Computed values

At the a mean-field microkinetic model on r2SCAN+rVV10//rev-vdW-DF2 (worse than guessing on published processes) level, thermal ALD of Ru on the Ru(0001) surface from bis(ethylcyclopentadienyl)ruthenium(II) and CH₃CH(CH₃)OH (doses: 10 Pa for 2 s then 100 Pa for 10 s, with 5 s purges) (remark: this model missed its lab check; the model has no sink for the precursor's carbon, so any that stays limits growth; no growth of Ru, with solid C favoured; that may be false, as this functional puts deposition too far uphill) shows a net Ru atom uptake per ALD cycle at 100 °C of 0.00 atoms/nm², a net Ru atom uptake per ALD cycle at 200 °C of 0.00 atoms/nm², a net Ru atom uptake per ALD cycle at 300 °C of 0.00 atoms/nm² and a net Ru atom uptake per ALD cycle at 400 °C of 0.00 atoms/nm².